DFT results

DFT-r2SCAN gives the (100) surface of Ti3InB [Pm-3m] a surface energy of 1.99 J/m2.
the Boltzmann equation for a metal (r²SCAN, scaled by Ziman's formula, with PBEsol's spin-orbit correction) predicts that Ta5W2 [I4/mmm] (spin-orbit: if heavy) has a phonon-limited resistivity at 77 K by Ziman's formula in r2SCAN, with any correction for spin-orbit coupling of 2.59 μΩ cm.
r²SCAN+rVV10 predicts that ScTlS2 [P63/mmc, hexagonal] has an energy of formation of -1.61 eV/atom.
r²SCAN+U gives Ni2Sr3O5 [Immm, orthorhombic] a density of 5.64 g/cm³ and an energy above competing phases of 96 meV/atom.
r²SCAN+U predicts that Sr2GaSbO6 [I4/m] has a net moment of 0.00 μB/atom.
DFT-r2SCAN gives M'-type lutetium orthotantalate a shear modulus of 70 GPa and a Young's modulus of 179 GPa.
r²SCAN+rVV10 with independent particles and HSE06's gap, where absorption reaches 1 per μm gives Cu2ZnSiS4 [Pmn21] (gap: HSE06, wavelength: 1550, thickness: 500) a photon energy at which absorption reaches 1 per μm of 2.99 eV.
DFT-r2SCAN gives orthoenstatite-type magnesium metagermanate a net moment of 0.00 μB/atom.
DFT-r2SCAN predicts that the (201) surface of Zr2Mo2C3 [C2/m] has a surface energy of 2.30 J/m2.
DFT-r2SCAN predicts that PbLa4Se3 [I4/mmm] has a net moment of 0.00 μB/atom.
r²SCAN+rVV10 gives Bi4Hg3Sb2 [P-1, triclinic] a density of 10.11 g/cm³, an energy above competing phases of 56 meV/atom, a cohesive energy of 1.95 eV/atom and a states at Fermi level of 0.29 per eV per atom.
DFT-r2SCAN gives Sn2Ca5As6 [Pbam, orthorhombic] a calculated Kane energy of the transition across the least direct gap of 1.56 eV.